Simulation summary

Calculations on the (100) surface plane of Sc4Ge2O (I4/mmm, No. 139) (thickness t = 4.1 Å) with r²SCAN yield a work function of 2.98 eV.
With LDA, we obtain for KRhF6 (R-3, No. 148) a net magnetic moment of 0.25 μB/atom.
When H4NCl (solid, Pm-3m) is measured, the bulk modulus is 18.2 GPa (single crystal, 300 K, from single-crystal elastic constants, cubic). Calculations on H4NCl phase III with PBEsol yield a bulk modulus of 28 GPa.
Calculations on RhAu3Cu4 (C2/m, No. 12) with PBEsol (remark: doubtful: it relaxed to a cell whose proportions differ from the given one's by over 8%) yield a bulk modulus of 184 GPa.
Calculations on a neutral La vacancy (site 3 of 5) in La14YAl (P4/mmm) (32-atom cell) with r²SCAN yield a mean outward shift of the defect site's first shell of neighbours of -0.096 Å and a largest shift of a host atom of 0.244 Å.
Calculations on a neutral Si antisite on the Al site (3-fold site) in Hf2Al2Si2C5 (R3m, No. 160) (44-atom supercell, elemental reference states) with SevenNet-0 (machine-learned potential) yield a formation energy of 0.67 eV.
With PET-OMat-S (machine-learned potential), we obtain for the (010) surface plane of IrCo5Al6 (Cmmm, No. 65) (thickness t = 12.1 Å) a surface energy of 2.11 J/m2.
With PBEsol, we obtain for neutral H in an interstitial position in BeHg3S4 (Cm, No. 8) (32-atom supercell, elemental reference states) a formation energy of 0.86 eV.
Calculations on a neutral Sb vacancy (site 2 of 6) in In5AlSb6 (P3m1) (36-atom cell) with r2SCAN+rVV10 yield a theoretical gap between filled and empty levels of 0.000 eV.
Calculations on a C-on-N substitution (site 1 of 4) in ZrTi6N7 (I4/mmm, No. 139) (7.14% C doping) with r²SCAN yield a lattice constant a of 3.046 Å, a lattice constant c of 30.10 Å, a mean distance from the doped site to its 6 nearest neighbours of 2.125 Å and a change in volume per atom of 0.433 %.
With GW (G₀W₀@r2SCAN), we obtain for a neutral Ge self-interstitial in ordered Sn0.5Ge0.5Si2N4 (I-4, No. 82) (28-atom supercell) a theoretical widest gap near the Fermi level of 1.364 eV and a theoretical gap between filled and empty levels of 1.364 eV.
With r²SCAN, we obtain for a Ni-on-Si substitution in Sc3SiC (Pm-3m, No. 221) (1 in every 7 substituted) a substitution energy of 1.58 eV.